Calculated properties

At the r²SCAN level, Zr at the bcc Mo Σ13 (510)[001] symmetric tilt boundary (solute swapped for a Mo atom 1.3 Å from the plane of the boundary, one per 0.76 nm² of boundary area) (remark: this method missed its lab check) shows a solute segregation energy, referenced to a substitutional site in bulk Mo (negative values favour segregation) of 0.04 eV.